{"compound": "amorphous SiO2 with 4.1 OH per nm²", "system": "Hf(NO3)4 adsorbed on a full inhibitor layer of (dimethylamino)trimethylsilane (bound by SiMe3(NMe2) + H* → SiC3H9* + C2H7N; 2.8 per nm²), less one molecule per cell,, 1.45 nm² cell", "method": "HSE06-D3(BJ)//r2SCAN+rVV10", "remark": "not checked against measurements; one patch of a glass that a learned potential made; the slab has a lower form", "adsorption energy of the intact molecule, negative when bound [eV]": -0.82}
{"compound": "clean (0001) surface of ruthenium", "system": "AlCl3 adsorbed on a full inhibitor layer of butanethiol (bound by BuSH → C4H9S* + ½ H2; 5.7 per nm²), A = 1.57 nm² per cell", "method": "r2SCAN+rVV10", "remark": "not checked against measurements", "adsorption energy of the intact molecule, negative when bound [eV]": -0.51}
{"compound": "amorphous Al2O3 with 7.2 OH per nm², carrying the product of O-H* + Ru(EtCp)2 → O-Ru(EtCp)* + EtCpH", "system": "H2 adsorbed, 1.11 nm² cell", "method": "optB88-vdW//r2SCAN+rVV10", "remark": "not checked against measurements; one patch of a glass that a learned potential made; the adsorbed molecule has a nearly broken bond; the slab has a lower form", "adsorption energy of the intact molecule, negative when bound [eV]": -0.11}
{"compound": "TiN (100), bare", "system": "MoF6 adsorbed on a full inhibitor layer of acetylacetone (enol) (bound by Hacac → C5H7O2* + ½ H2; 3.4 per nm²), less one molecule per cell,, A = 1.78 nm² per cell", "method": "optB88-vdW//r2SCAN+rVV10", "remark": "not checked against measurements", "adsorption energy of the intact molecule, negative when bound [eV]": -3.69}
{"compound": "amorphous Ta₂O₅ with 4.7 OH/nm²", "system": "tetrakis(dimethylamido)hafnium adsorbed on a full inhibitor layer of (dimethylamino)trimethylsilane (bound by SiMe3(NMe2) + H* → SiC3H9* + C2H7N; 3.9 per nm²), less one molecule per cell,, A = 1.27 nm² per cell", "method": "ωB97M-V//r2SCAN+rVV10", "remark": "not checked against measurements; one patch of a glass that a learned potential made; the slab has a lower form", "adsorption energy of the intact molecule, negative when bound [eV]": -0.67}
{"compound": "clean (111) surface of copper", "system": "Hf(NO3)4 adsorbed on a full inhibitor layer of butanethiol (bound by BuSH → C4H9S* + ½ H2; 6.1 per nm²), A = 1.48 nm² per cell", "method": "rev-vdW-DF2//r2SCAN+rVV10", "remark": "not checked against measurements", "adsorption energy of the intact molecule, negative when bound [eV]": -0.67}
{"compound": "amorphous Si₃N₄ with 4.3×10¹⁴ cm⁻² NH₂ and 4.3×10¹⁴ cm⁻² NH", "system": "tricarbonyl(trimethylenemethane)ruthenium adsorbed on a full inhibitor layer of methanesulfonic acid (bound by MeSO3H + NH2* → CH3SO3* + NH3; 3.4 per nm²), A = 1.16 nm² per cell", "method": "ωB97M-V//r2SCAN+rVV10", "remark": "not checked against measurements; one patch of a glass that a learned potential made; the slab has a lower form", "adsorption energy of the intact molecule, negative when bound [eV]": -0.74}
{"compound": "clean (110) surface of molybdenum", "system": "MoO2Cl2 adsorbed on a full inhibitor layer of 1-hexyne (bound by BuCCH → C6H9* + ½ H2; 5.9 per nm²), A = 1.54 nm² per cell", "method": "rev-vdW-DF2//r2SCAN+rVV10", "remark": "not checked against measurements", "adsorption energy of the intact molecule, negative when bound [eV]": -0.39}
{"compound": "amorphous TiO2 with 4.1 OH per nm²", "system": "bis(ethylcyclopentadienyl)ruthenium adsorbed on a full inhibitor layer of pyridine (bound by pyridine + H* → C5H6N*; 1.4 per nm²), less one molecule per cell,, 1.46 nm² cell", "method": "optB88-vdW//r2SCAN+rVV10", "remark": "not checked against measurements; one patch of a glass that a learned potential made", "adsorption energy of the intact molecule, negative when bound [eV]": -1.14}
{"compound": "Cu₂O(100) with a bridging OH density of 5.6 nm⁻², as a model of the native oxide on Cu", "system": "dicarbonyl(cyclopentadienyl)(ethyl)ruthenium adsorbed, A = 1.43 nm² per cell", "method": "r2SCAN+rVV10", "remark": "not checked against measurements", "adsorption energy of the intact molecule, negative when bound [eV]": -0.84}
{"compound": "amorphous WO3 with 4.1 OH per nm² (a model of tungsten's native oxide)", "system": "(dimethylamino)trimethylsilane adsorbed, 1.46 nm² cell", "method": "HSE06-D3(BJ)//r2SCAN+rVV10", "remark": "not checked against measurements; one patch of a glass that a learned potential made", "adsorption energy of the intact molecule, negative when bound [eV]": -0.64}
{"compound": "Si(100)-(2×1) with two H per dimer, one on each dimer atom", "system": "(2,4-dimethylpentadienyl)(ethylcyclopentadienyl)ruthenium adsorbed, A = 1.18 nm² per cell", "method": "rev-vdW-DF2//r2SCAN+rVV10", "remark": "not checked against measurements; crowded by its periodic images", "adsorption energy of the intact molecule, negative when bound [eV]": -0.63}
{"compound": "clean (110) surface of tungsten", "system": "Mo(CO)6 adsorbed on a full inhibitor layer of ethanol (bound by EtOH → C2H5O* + ½ H2; 6.7 per nm²), less one molecule per cell,, A = 1.48 nm² per cell", "method": "optB88-vdW//r2SCAN+rVV10", "remark": "not checked against measurements; the reference layer relaxed to a lower form", "adsorption energy of the intact molecule, negative when bound [eV]": -0.41}
{"compound": "amorphous HfO₂ with 6.7 OH/nm²", "system": "(cyclopentadienyl)tris(dimethylamido)hafnium adsorbed on a full inhibitor layer of butyltrihydroxysilane (bound by Si(nBu)(OH)3 + OH* → SiC4H11O3* + H2O; 4.2 per nm²), A = 1.19 nm² per cell", "method": "rev-vdW-DF2//r2SCAN+rVV10", "remark": "not checked against measurements; one patch of a glass that a learned potential made; the reference layer relaxed to a lower form", "adsorption energy of the intact molecule, negative when bound [eV]": -0.66}
{"compound": "clean germanium (100) surface with p(2×2) ordering of buckled dimers", "system": "SiHCl3 adsorbed, A = 1.28 nm² per cell", "method": "r2SCAN+rVV10", "adsorption energy of the intact molecule, negative when bound [eV]": -0.48}
{"compound": "adsorbate-free (111) surface of CoSi₂ whose outermost trilayer is Si-Co-Si", "system": "butanethiol adsorbed, A = 1.10 nm² per cell", "method": "r2SCAN+rVV10", "remark": "not checked against measurements", "adsorption energy of the intact molecule, negative when bound [eV]": -1.29}